Simulation summary

B₂AsN (space group P-4m2) was studied in HSE, where its unit-cell parameter a equals 2.971 angstrom, its lattice parameter c equals 4.266 angstrom, its density equals 4.875 g/cc, its mean nearest-neighbour distance equals 1.772 angstrom, its shortest B–neighbor distance in the first coordination shell equals 1.705 angstrom and its maximum distance from B to its first-shell neighbors equals 1.705 angstrom.